Calculated properties

With DFT (PBEsol), we obtain for monoclinic YNbNiZn (No. 6) a N(E) within ~0.2 eV of E$_F$ of 1.025 states/eV per atom and a mean Fermi speed of 1.904 10⁵ m/s.

With DFT (PBEsol), we obtain for tetragonal LaYCu$_2$Sb$_4$ (No. 99) (-2.4% uniaxial strain along [100]) a V/N of 23 Å^3/atom.

With r2SCAN meta-GGA, we obtain for orthorhombic W$_4$Ag$_3$ (No. 42) (-1.5% uniaxial strain along [001]) a N(E) within ~0.2 eV of E$_F$ of 0.551 states/eV per atom, a strain-induced change in total energy of 2.521 meV/atom and a uniaxial stress (+ tensile, − compressive) of -3.373 GPa.

Calculations on HfZrVRe3 (P63mc) (-1.5% biaxial strain in the (0001) plane) with DFT (PBE) yield a N(E) within ~0.4 eV of E$_F$ of 0.796 states/eV per atom, a strain-induced change in total energy of 10.52 meV/atom and an average in-plane stress (σ$_{xx}$ + σ$_{yy}$)/2 (tensile > 0) of -6.566 GPa.

Calculations on monoclinic MgSnO$_3$ (No. 12) with DFT (PBEsol) yield an E$_{form}$ of -2.1 eV atom⁻¹.

Calculations on monoclinic GeSiCSn (No. 8) (+3% biaxial strain in the (001) plane) with LAK yield a N(E) within ~0.2 eV of E$_F$ of 0.037 states/eV per atom.

With r2SCAN meta-GGA, we obtain for tetragonal Sr$_2$AlFeO$_6$ (No. 123) a magnetization M of 0.3 μB/atom.

With MACE-MPA-0 (machine-learned potential), we obtain for tetragonal As$_2$OTe$_2$ (No. 129) a V/N of 23 Å^3/atom.